DFT results

r2SCAN run on La5Cu6 [Cmmm] finished: energy of formation = -0.2 eV/atom
the RPA on the volume (on r2SCAN's orbitals) run on Li8TiO6 [R-3] finished: volume by the RPA = 8.20 Å³ per atom
HSE06 run on AlCrSbO6 [P-421m] finished: computed least direct gap = 0.80 eV
r2SCAN run on AgMo6Se8 Chevrel phase finished: density = 6.94 g/cm³, energy above competing phases = 41 meV/atom, cohesive energy = 4.35 eV/atom, states at Fermi level = 0.68 per eV per atom
PBEsol run on orthorhombic rhodium germanide finished: net moment = 0.0 μB/atom
PBEsol+DMFT at 600 K with a fixed double counting, paramagnetic run on Fe3Ga2Si4 [Cmcm] finished: paramagnet's gap by DMFT = 0.0 eV, mass enhancement by DMFT = 1.30, electronic heat capacity coefficient γ by DMFT, per formula unit = 12.2 mJ/(mol K²), instantaneous local moment by DMFT = 1.636 μB, lasting local moment by DMFT = 0.16 μB
r2SCAN run on Sr2RuNbO6 [I4/m], (100) surface finished: work function = 4.2 eV
HSE06 run on Sm3FeAlS7 [P63] (remark: 4f levels left out) finished: computed least direct gap = 2.80 eV